crystal & space group & functional & E_form [eV per atom] \\
\hline
Ru-Pt-Ni compound Ru2PtNi & Pmm2 & DFT (PBEsol) & 0.01 \\
Sn5SeTe4 & R-3m & SevenNet-0 (machine-learned potential) & -0.35 \\
Cd4Mg2SeTe5 & P3m1 & r2SCAN meta-GGA & -0.76 \\
MgYPd2 & P4/mmm & DFT (PBEsol) & -0.77 \\